According to r2SCAN shifted to the HSE06 gap, K2Na2NpO4 in C2/m has a zero-frequency electronic refractive index of 1.74, an ion-clamped dielectric constant of 3.04, a 589 nm refractive index of 1.81, a long-wavelength Δn of 0.095, a refractive-index anisotropy at 589 nm of 0.128 and an energy at which direct absorption first reaches 1 per micrometre of 2.38 eV.

According to r2SCAN+U shifted to the HSE06 gap, Co2(SO4)3 in P-1 has a zero-frequency electronic refractive index of 1.92, an ion-clamped dielectric constant of 3.69, a 589 nm refractive index of 2.13, a long-wavelength Δn of 0.167, a refractive-index anisotropy at 589 nm of 0.282 and an energy at which direct absorption first reaches 1 per micrometre of 2.59 eV.